Calculated properties

B3LYP-D4/C-PCM predicts that the first intermediate in the aqueous oxidation of the Ge-Sn bond of GeF3-SnH3 (a cluster model of GeSn) by HO2⁻ (3 further explicit waters, etchant at 1 mol/L, multistep oxidation; at this point: adduct) has a r(Ge–Sn_leaving) of 2.653 Å, a Ge–O distance to the incoming group of 2.174 Å and a ∠(new bond, bond to LG) of 90 degrees.